First-principles data

Q: What does HSE06 give for an indium–nitrogen defect pair (InGe–NGe) in Ge (at the measured lattice, charge -1, spin 1/2, about C3v symmetry, nucleus: Ge with 4 Ge at 2.45 to 2.46 Å, 8.27 Å from the atom with the most spin, mean of 6 alike) (remark: the cell is far too small for this state; sensitive to the k-mesh; the isotropic part lacks core polarization)?
A: The ⁷³Ge A-tensor principal component with the smallest absolute value is -13.4 MHz, the ⁷³Ge principal hyperfine coupling constant of intermediate magnitude is -13.6 MHz and the largest-magnitude principal value of the ⁷³Ge hyperfine tensor is -14.3 MHz.

Q: What does r²SCAN give for an O atom (bonded to 2 In and 1 Ga; 2.33 Å from the defect) at interstitial H (charge +1; as a hydroxyl; nearest metals Ga at 2.5 Å, In at 2.6 Å, In at 2.8 Å, In at 2.8 Å and In at 3.1 Å) in amorphous In-Ga-Zn-O (In:Ga:Zn = 2:3:1) (remark: such values missed their lab check; a learned potential made the glass)?
A: The C_Q(¹⁷O) is 5.04 MHz and the electric-field-gradient (EFG) asymmetry η is 0.11.

Task: estimate the PBE0-D3(BJ)/SMD//B3LYP-D4 result for the oxidation by aqueous H2O2 plus NH3 of the Si-Si back bond of SiH-Si at a corner of an H-capped Si10 cluster ((111) model) (+3 explicit H2O, [preassociated etchant] = 1 M, stepwise oxidation) (remark: this method missed its lab check; the change with temperature is unreliable).
Answer: log₁₀(k_TST/s⁻¹) per bond (80 °C, [preassociated etchant] = 1 M) 1.3

Task: estimate the rev-vdW-DF2 result for the band of the symmetric Mo-Cl stretch of Cl bonded to Cu and Mo (one mode per cell) at the reacting site after the step MoO2Cl2 → MoOCl2* + O* on bare Cu(111) (0.9 nm² cell) (remark: the product may have lower forms).
Answer: average length of the stretching bonds 2.313 Å

Q: What does PBEsol on HSE06 geometries give for Zr on Al's site in wurtzite AlN (P63mc) (charge 0, spin 1/2, about Cs symmetry, nucleus: Al with 4 N at 1.85 to 1.90 Å, 3.2 Å from the atom with the most spin, mean of 2 alike)?
A: The net spin within the atom's Voronoi cell is 0.008 electrons.

Task: estimate the RPBE ΔSCF on r2SCAN+rVV10 geometries result for a Co atom (bonded to N and 3 C) of intact adsorbed Co(CO)3(NO) on bare Rh(111) slab (adsorbed at an areal density of 1.01/nm²) (remark: its lab check passed, but had no case like this; its calibration, in a metal, may not carry over; at best metastable, as a reacted form is lower; less sure for a transition metal in a compound).
Answer: Co 2p3/2 BE (vs. E_F, one-point calibration to experiment) 779.11 eV

Task: estimate the r2SCAN+rVV10 result for the nickel interstitial (Ni_{i}) in ordered Mg0.5Zn0.5Se (P-4m2) (alloy with an ordered atomic arrangement) (remark: a lower state may be missing).
Answer: unpaired electron count at charge +2 2, unpaired electron count at charge +1 1, unpaired electron count at charge 0 0.0, Ni local moment for q = +2 (PAW sphere) 1.36 μB and Ni local moment for q = +1 (PAW sphere) 0.80 μB

Q: What does r2SCAN+rVV10 give for a Cl atom (bonded to B, and to Hf of the surface; accepting an H bond from N) of intact adsorbed BCl3 on aminated m-HfO2(001) with 3.8 bridging NH2/nm² and 3.8 bridging OH/nm² (adsorbed at an areal density of 0.95/nm²) (remark: the surface is metastable, as it has a lower form)?
A: The Cl–B bond length is 1.95 Å, the adsorbate–surface Cl–Hf bond length is 2.92 Å, the d(H···A) of the H-bond accepted from N is 2.56 Å and the vertical position with respect to the top non-H surface atom prior to adsorption is 1.6 Å.